orthorhombic KAgZrTe3 (Cmcm, #63) by r²SCAN => volume 31.0 A^3/atom
rhombohedral Sc4Zn3Ga(01-15) surface (R-3m, #166) by r²SCAN => work function Φ 3.59 eV
rhombohedral Hf2ZrC2(01-15) surface (R-3m, #166) by r²SCAN => work function Φ 3.70 eV
Cu8As (I4/mmm) by r²SCAN => mass density 8.98 g/cc, energy relative to competing phases 28 meV per atom, cohesive energy E_c 3.75 eV atom⁻¹, electronic DOS g(E_F) 0.32 per eV per atom